AuTlBr₄ in C2/m ((010) biaxial strain, ε = -0.75%) was studied in CAM-B3LYP, where its calculated energy band gap equals 4.04 eV.
W₂Mo in Cmmm was studied in EAM (force field), where its cell volume per atom equals 15.9 Å^3/atom.
K₃LuNb₂O₈ in P-3m1 was studied in PBEsol, where its cell volume per atom equals 17.0 Å^3/atom.
ordered In₀.₂Ga₀.₈P in I-4m2 was studied in r2SCAN, where its formation enthalpy equals -0.48 eV per atom.
KLiMgSe2 in I-4m2 was studied in HSE06, where its calculated smallest direct gap equals 3.626 eV.
CaSn₂Bi in P4/mmm was studied in SOGGA, where its D(E) averaged from about 0.2 eV below to about 0.2 eV above EF equals 0.525 states/eV per atom.
Within r2SCAN, Ni₂PtPd in P4/mmm is found to have a D(E) averaged from about 0.2 eV below to about 0.2 eV above EF of 1.146 states/eV per atom, an avg. Fermi velocity vF of 3.232 10⁵ m/s, a spin polarization around the Fermi energy of -70.01 % and a max. atomic spin moment ms of 0.943 μ_B.
Within PET-MAD-S 1.6 (machine-learned potential), SrBeSbH in P3m1 is found to have a bulk modulus of 48 GPa.
Within PBEsol+DMFT, Fe3Ga in Immm is found to have a maximum PM-phase persistent d-shell moment of 1.793 μ_B and a largest instantaneous d-shell moment m_inst of 2.342 μ_B.
Within PBEsol, CsAuTe in Cmcm is found to have a hole effective mass (harmonic mean over directions) of 0.600 m₀.
Within PBEsol, TaVC in Cm (remark: without LO-TO splitting) is found to have a highest Γ-point phonon frequency of 772 1/cm.
Within r2SCAN, Cu₄Si in I4/m is found to have a lowest optical phonon frequency at Γ (imaginary shown as negative) of 130.8 1/cm.